Compound	Symmetry	System	Functional	Remark	Result
SrAg4Sb2	R-3m	+3% uniaxial strain along [11-20], other dimensions held	SCAN+rVV10	-	N(E) within ~0.2 eV of E_F 0.126 states/eV per atom
PdCuSc2	Fm-3m, cubic	-	PBEsol	-	N(E) within ~0.2 eV of E_F 0.716 states/eV per atom; mean Fermi velocity ⟨v_F⟩ 4.979 10⁵ m/s; arithmetic mean of the Voigt and Reuss shear moduli 39.86 GPa; VRH Young's modulus 106.8 GPa; C11 150.4 GPa; C12 91.82 GPa
Mo4W3Al	Pmmm, orthorhombic	-	optB86b-vdW	-	N(E) within ~0.2 eV of E_F 0.795 states/eV per atom
Al4Ge	I4/m, tetragonal	-	LDA (VWN)	-	N(E) within ~0.2 eV of E_F 0.394 states/eV per atom
LaIr5Al2	I4/mmm, tetragonal	lattice fixed to that of LaPt5Al2	optB88-vdW	-	N(E) within ~0.2 eV of E_F 0.744 states/eV per atom
Sc3ZrO	Pm-3m, cubic	lattice fixed to that of Y3ZrO	OFR2	-	N(E) within ~0.2 eV of E_F 1.854 states/eV per atom
Bi2O2Te	I4/mmm, tetragonal	+3% strain applied along the [001] axis	r²SCAN+D3(BJ)	-	N(E) within ~0.2 eV of E_F 0.048 states/eV per atom; E_strained − E_unstrained 4.923 meV atom⁻¹; uniaxial stress (tension positive) 2.610 GPa
BaCu4As2	R-3m, rhombohedral	-	r2SCAN	-	N(E) within ~0.2 eV of E_F 0.233 states/eV per atom
ordered Sn0.25Ge0.75	R3m, rhombohedral	-	revTPSS	-	N(E) within ~0.2 eV of E_F 0.052 states/eV per atom
FeCr2S4	C2/m	at 3 GPa	AM05	-	N(E) within ~0.2 eV of E_F 0.723 states/eV per atom
Zr4PtCu	I422, tetragonal	-	PBEsol	-	N(E) within ~0.2 eV of E_F 1.070 states/eV per atom; arithmetic mean of the Voigt and Reuss shear moduli 31.00 GPa; VRH Young's modulus 86.44 GPa; C11 189.7 GPa; C12 124.8 GPa; C13 101.4 GPa
La3Zn	P4/mmm, tetragonal	-	rMS-RPBEl	-	N(E) within ~0.2 eV of E_F 1.206 states/eV per atom; mean Fermi velocity ⟨v_F⟩ 3.500 10⁵ m/s
Y3GaN	Pm-3m, cubic	+1.6% strain applied along the [001] axis	r2SCAN	-	N(E) within ~0.2 eV of E_F 0.374 states/eV per atom; Drude plasma energy ħω_p averaged over directions 3.229 eV; intraband plasma energy for polarisation parallel to the basal plane 3.200 eV; intraband plasma frequency ω_p (E ∥ c) 3.285 eV; (ρλ)_avg over directions 22.51 10⁻¹⁶ Ω m²; product of resistivity and electron mean free path in the ab plane 22.91 10⁻¹⁶ Ω m²
W3Ir	Pm-3n, cubic	-	r2SCAN	-	N(E) within ~0.2 eV of E_F 0.875 states/eV per atom
ZnPtAs	F-43m, cubic	lattice fixed to that of MgPtAs	HSE06	-	N(E) within ~0.2 eV of E_F 0.332 states/eV per atom; mean Fermi velocity ⟨v_F⟩ 8.971 10⁵ m/s
Ti2VSi2Ge	Cmmm	-	PBEsol	-	N(E) within ~0.2 eV of E_F 0.609 states/eV per atom; arithmetic mean of the Voigt and Reuss shear moduli 51.71 GPa; VRH Young's modulus 138.9 GPa; Drude plasma energy ħω_p averaged over directions 4.261 eV; (ρλ)_avg over directions 11.84 10⁻¹⁶ Ω m²; Poisson's ratio (Hill) 0.344
Mg3Zr2	R-3m, rhombohedral	+3% biaxial strain parallel to (0001)	OFR2	-	N(E) within ~0.2 eV of E_F 0.631 states/eV per atom; E_strained − E_unstrained 14.94 meV atom⁻¹; mean biaxial stress (tension positive) 3.611 GPa
Ba2IrCu	R3m	+1.5% biaxial strain in the (0001) plane	LDA	-	N(E) within ~0.2 eV of E_F 0.393 states/eV per atom; mean Fermi velocity ⟨v_F⟩ 2.888 10⁵ m/s; E_strained − E_unstrained 4.170 meV atom⁻¹; mean biaxial stress (tension positive) 1.595 GPa
ScO2	P-1, triclinic	+2% strain applied along the [001] axis	PBEsol	-	N(E) within ~0.2 eV of E_F 0.306 states/eV per atom; E_strained − E_unstrained 1.751 meV atom⁻¹; uniaxial stress (tension positive) 2.605 GPa
Au3Al	Imm2, orthorhombic	-	PBEsol	-	N(E) within ~0.2 eV of E_F 0.283 states/eV per atom; mean Fermi velocity ⟨v_F⟩ 9.958 10⁵ m/s
HfAl5	Cmmm, orthorhombic	+2% strain along [001], no Poisson relaxation	HSE06	-	N(E) within ~0.2 eV of E_F 0.451 states/eV per atom; E_strained − E_unstrained 3.398 meV atom⁻¹; uniaxial stress (tension positive) 2.703 GPa
LaZnSi	Pmmm	-	PBEsol	-	N(E) within ~0.2 eV of E_F 0.600 states/eV per atom; arithmetic mean of the Voigt and Reuss shear moduli 59.27 GPa; VRH Young's modulus 143.3 GPa; Drude plasma energy ħω_p averaged over directions 3.091 eV; (ρλ)_avg over directions 19.71 10⁻¹⁶ Ω m²; Poisson's ratio (Hill) 0.209
TiCo5	Cmmm, orthorhombic	-	r2SCAN	doubtful	N(E) within ~0.2 eV of E_F 0.650 states/eV per atom; spin polarization near E_F -52.66 %; maximum local spin moment 1.780 μB
white tin (Sn)	-	(100) plane strained biaxially by +2.4%, remaining dimensions unchanged	r²SCAN+D3(BJ)-ATM	-	N(E) within ~0.2 eV of E_F 0.455 states/eV per atom; mean Fermi velocity ⟨v_F⟩ 12.94 10⁵ m/s; Drude plasma energy ħω_p averaged over directions 8.859 eV; (ρλ)_avg over directions 8.835 10⁻¹⁶ Ω m²; E_strained − E_unstrained 10.89 meV atom⁻¹; mean biaxial stress (tension positive) 2.558 GPa